Simulation summary

Within r2SCAN meta-GGA, Y3Cu4As4O2 (#139) is found to have a spectral reflectance R(λ) at 450 nm of 42 %, a spectral reflectance R(λ) at 550 nm of 46 %, a spectral reflectance R(λ) at 633 nm of 41 % and a spectral reflectance R(λ) at 650 nm of 39 %.
Within r2SCAN meta-GGA, DyNiIn (#189) is found to have a N(E_F) of 0.91 per eV per atom.
GdCo12B6 (R-3m) was studied in r2SCAN meta-GGA, where its compression modulus equals 217 GPa.
LiCmW2O8 (#2) was studied in r2SCAN meta-GGA, where its formation energy relative to the convex hull equals 0.0 meV atom⁻¹, its cohesive energy (E_coh) equals 6.35 eV atom⁻¹, its density ρ equals 8.07 g/cc, its total magnetization equals 0.00 μB per formula unit and its heat of formation with spin-orbit effects included equals -2.667 eV atom⁻¹.
La8Mg2In (#12) was studied in r2SCAN meta-GGA, where its real dielectric function ε_1(633 nm) equals -12 and its imaginary part of the relative permittivity at 633 nm equals 24.
Within r2SCAN meta-GGA, Ta2Cu (#140) is found to have a shortest Cu–Cu distance of 2.40 Å and a shortest Ta–Cu distance of 2.66 Å.
Ti6CoP2 (P-62m) was studied in r2SCAN meta-GGA, where its atomic volume equals 14.7 Å3/atom.
Within r2SCAN meta-GGA, LaNiAg2 (#63) is found to have a CIE L* of 78, a CIELAB a* of 0.00, a CIE b* of 5 and a C* (CIELAB color) of 5.
MnBC5O5Cl2 (#43) was studied in r²SCAN+U+rVV10, where its computed direct band gap equals 4.12 eV.
LaNiNpO6 (#163) was studied in r²SCAN+U shifted to the HSE06 gap, where its long-wavelength limit of the optical refractive index n_∞ equals 2.17, its electronic contribution to the dielectric constant equals 4.72, its refractive index at 589 nm equals 2.28, its static electronic birefringence equals 0.081, its birefringence value (Δn) at λ = 589 nm equals 0.105 and its lowest photon energy with direct absorption coefficient α_dir ≥ 1 μm⁻¹ equals 2.55 eV.
Sc4Au2O (#139) was studied in r2SCAN meta-GGA, where its absorption cross section per particle volume (C_abs/V) for a small sphere immersed in water, 400 to 700 nm equals 19 μm²/μm³ and its absorption cross section per particle volume (C_abs/V) for a small sphere immersed in water, 700 to 1350 nm equals 6.9 μm²/μm³.
BaCaNiF7 (P21/c) was studied in r²SCAN+U, where its energy separation to the next valence band of the same spin equals 0.00 eV.